DFT results

A neutral antimony antisite on the rhodium site (5-fold site) in Ba₂Rh₃PdSb₄ (space group No. 115) (supercell of 30 atoms) was studied in r²SCAN, where its average displacement of first-nearest-neighbor atoms away from the defect site equals 0.259 Å and its largest displacement of a host atom equals 0.503 Å. Within DFT-LDA, TaMoSe₄ (space group No. 6) (remark: doubtful: it includes the strain energy of another functional's geometry) is found to have a formation energy of -0.74 eV atom⁻¹. A substitutional arsenic impurity at the oxygen site (site 1 of 3) in θ-alumina (space group No. 12) (1-in-36 replacement) was studied in HSE, where its lattice constant a equals 11.83 Å, its cell length b equals 2.920 Å, its lattice parameter c equals 5.745 Å, its ⟨d⟩ from the doped site to its 3 NNs equals 2.368 Å and its volume change per atom equals 2.847 %. A neutral Nb vacancy (site 2 of 3) in Hf5Nb3CN7 (space group Pm) (32-atom cell) was studied in r²SCAN, where its average displacement of first-nearest-neighbor atoms away from the defect site equals 0.086 Å and its largest displacement of a host atom equals 0.149 Å. A (010)-oriented surface of ordered Mg₀.₂₅Zn₀.₇₅S (space group No. 8) (slab thickness = 7.7 Å) was studied in HSE, where its conduction band minimum below the vacuum level equals 3.03 eV. Within TASK, a substitutional cadmium impurity at the indium site in InGaAl₂O₆ (space group No. 148) (1-in-4 replacement) is found to have a net spin magnetic moment per cell of 1 μ_B and a maximum local spin moment of 0.115 μ_B. A (11-20) film of YAu2In (about 9 Å thick (on the ordered crystal's own axes), with Cu for the outermost Au) was studied in r²SCAN, where its calculated Eg equals 0.00 eV. A (001)-oriented surface of lutetium tantalate (space group No. 12) (slab thickness = 13.4 Å) was studied in HSEsol+SOC, where its conduction band minimum below the vacuum level equals 3.53 eV.